Computed values

Li3Au [Fm-3m, No. 225], +3% uniaxial strain along [001], other dimensions held
functional: r²SCAN
uniaxial stress σ (positive in tension): 1.111 GPa